First-principles data

With GGA-PBE, we obtain for VZrC$_{2}$ (R$\bar{3}$m) a ρ of 6.308 g/cm3, a mean nearest-neighbor separation of 2.185 angstrom, a length of lattice vector a of 3.145 angstrom, a cell length c of 15.33 angstrom and an average distance from the Zr site to its 6 nearest neighbors of 2.296 angstrom.
Calculations on FePt9 (P-6m2) with GGA-PBE yield a ρ of 19.51 g/cm3, a mean nearest-neighbor separation of 2.721 angstrom, a length of lattice vector a of 2.754 angstrom, a cell length c of 23.48 angstrom and an average distance from the Pt site to its 12 nearest neighbors of 2.806 angstrom.